Simulation summary

HSE06 ΔSCF on r²SCAN+rVV10 geometries predicts that an S atom (bonded to 6 F) of intact adsorbed SF6 on pristine (-111) facet of m-ZrO2 (surface coverage 0.75 nm⁻²) (remark: not checked against measurements; less sure, as electrons probably drifted into a level that the hole pulls down; functionals disagree widely) has a S 2p3/2 XPS peak shift in binding energy, referenced to S with 6 bonded F neighbours in SF6 vapour of -1.01 eV.
HSE06 ΔSCF on r²SCAN+rVV10 geometries gives an S atom (in SH; bonded to H, and to Al of the surface; accepting an H bond from O) of reacted H2S (split into SH (on Al) and H (on O)) on bare alpha-Al2O3 (1-102) (surface coverage 0.82 nm⁻²) (remark: not checked against measurements; other products may be lower) a S 2p3/2 XPS peak shift in binding energy, referenced to S with 2 bonded H neighbours in H2S vapour of -3.19 eV.